Simulation summary

Co2B (I4/mcm), (101) surface, 8.0 Å film / PBEsol / γ_surf: 3.13 J/m2
rhombohedral Sb (R-3m), (11-20) surface, 6.6 Å film / PET-OMAD-S (machine-learned potential) / γ_surf: 0.57 J/m2
GeSiTi (No. 15), (001) surface plane, 4.4 Å thick / LDA / γ_surf: 1.90 J/m2
Ga4P2AsSb (Cm), (010) surface, 8.0 Å film / PET-OMat-S (machine-learned potential) / γ_surf: 0.53 J/m2
rock salt BaS (No. 225), (001) surface plane, 19.3 Å thick / r2SCAN / γ_surf: 0.37 J/m2
cubic AlN (No. 216), (110) surface plane, 7.8 Å thick / LDA / γ_surf: 2.63 J/m2
FeB4 (Pnnm), (010) surface, 5.3 Å film / WC (remark: doubtful: it includes the strain energy of another functional's geometry) / γ_surf: 4.03 J/m2
SSe2TeZn4 (No. 156), (11-20) surface plane, 10.0 Å thick / MACE-MPA-0 (machine-learned potential) / γ_surf: 0.19 J/m2
α-quartz O2Si (No. 154), (0001) surface plane, 5.5 Å thick / SevenNet-l3i5+D3(BJ) (machine-learned potential) / γ_surf: 2.43 J/m2; vs experiment: O2Si (quartz, P3121): mean surface energy 0.78 J/m² (powder)
Cr3S4-type FeS4Ti2, (001) surface plane, 5.3 Å thick / PBE / γ_surf: 0.41 J/m2
thortveitite-type In2O7Si2, (110) surface plane, 10.4 Å thick / MACE-MPA-0+D3(BJ) (machine-learned potential) / γ_surf: 1.03 J/m2
ThCr2Si2-type As2BaPd2 (No. 139), (100) surface plane, 6.7 Å thick / PET-OMAD-S (machine-learned potential) / γ_surf: 0.72 J/m2
B1 OZn, (001) surface plane, 14.9 Å thick / PBEsol / γ_surf: 0.75 J/m2
cubic AsB, (110) surface plane, 6.8 Å thick / PBE+D3(BJ) (remark: doubtful: it includes the strain energy of another functional's geometry) / γ_surf: 1.88 J/m2
In3GaN4 (Cm), (010) surface, 3.5 Å film / r2SCAN (remark: doubtful: it includes the strain energy of another functional's geometry) / γ_surf: 1.18 J/m2
FK (No. 225), (110) surface plane, 5.6 Å thick / PET-MAD-S 1.6+D3(BJ) (machine-learned potential) / γ_surf: 0.60 J/m2
AlAs2Ga2P (No. 156), (11-20) surface plane, 7.9 Å thick / SCAN (remark: doubtful: it includes the strain energy of another functional's geometry) / γ_surf: 0.81 J/m2
Ge5MoSiW2 (No. 5), (001) surface plane, 13.5 Å thick / PBE (remark: doubtful: it includes the strain energy of another functional's geometry) / γ_surf: 1.13 J/m2
Ge2Si2TaW (No. 12), (100) surface plane, 16.4 Å thick / PBE / γ_surf: 1.71 J/m2
Au2CuSn (No. 99), (110) surface plane, 10.1 Å thick / r2SCAN (remark: doubtful: it includes the strain energy of another functional's geometry) / γ_surf: 0.52 J/m2
CV2 (No. 164), (10-10) surface plane, 12.4 Å thick / PBE (remark: doubtful: it includes the strain energy of another functional's geometry) / γ_surf: 3.42 J/m2
Nb3O8Ta (No. 65), (010) surface plane, 3.5 Å thick / PBE / γ_surf: 1.18 J/m2
CdIn2Se4 (No. 121), (101) surface plane, 10.4 Å thick / PBE+D3 (remark: doubtful: it includes the strain energy of another functional's geometry) / γ_surf: 0.60 J/m2
AlAs2Ga3P2 (No. 8), (010) surface plane, 7.9 Å thick / PET-OMAD-S (machine-learned potential) / γ_surf: 0.76 J/m2